Computed values

DFT (r2SCAN) gives SrPd4Si2 [P42/mnm] a ΔHf of -0.71 eV per atom. r2SCANh gives Mg40Zn7SnN32 [#44] a ΔHf of -0.66 eV per atom. r2SCAN+rVV10 predicts that CsZnScSe3 [#63] has a ΔHf of -1.56 eV per atom. DFT (r2SCAN) predicts that YCoGe [#62] has a ΔHf of -0.63 eV per atom. DFT (r2SCAN) predicts that Hf2Ti3C4 [#12] has a ΔHf of -0.97 eV per atom. DFT (r2SCAN) predicts that RuRh36Sn23 [#146] has a ΔHf of -0.30 eV per atom. hybrid DFT (HSE06) predicts that InAlO2 [R-3m] has a ΔHf of -2.22 eV per atom. DFT (r2SCAN) predicts that Pt9Zn2Sb [#123] has a ΔHf of -0.33 eV per atom. DFT (r2SCAN) predicts that Hf3CN2 [#71] has a ΔHf of -1.68 eV per atom. DFT (PBEsol) gives Zr9O2N4 [P-3c1] a ΔHf of -1.82 eV per atom. DFT (r2SCAN) predicts that gadolinite (Y2Be2FeSi2O10) has a ΔHf of -3.15 eV per atom. DFT (r2SCAN) predicts that Y3Tl [#194] has a ΔHf of -0.26 eV per atom.